First-principles data

| formula | system | functional | contribution of titanium 3d atomic orbitals to the molecular orbital holding the excess electron in the relaxed anion [%] | contribution of oxygen 2p atomic orbitals to the molecular orbital holding the excess electron in the relaxed anion [%] | contribution from outside the free atoms' occupied shells to the extra electron's orbital in the optimised anion [%] | rms radius of the added electron's orbital at the anion equilibrium geometry [Å] |
|---|---|---|---|---|---|---|
| gaseous Ti(SiMe3)(OMe)3 | name: trimethoxo(trimethylsilyl)titanium | ωB97M-V//ωB97X-D3(BJ) | 84 | 5 | 8 | 1.2 |